{"compound": "GaAl3InBAs6", "space_group": "Cm, No. 8", "method": "r²SCAN", "avg. distance from Al to its 4 NNs [angstrom]": 2.454, "avg. distance from In to its 4 NNs [angstrom]": 2.562}
{"compound": "B2Al2PAs3", "space_group": "Cm", "method": "r²SCAN", "avg. distance from Al to its 4 NNs [angstrom]": 2.357}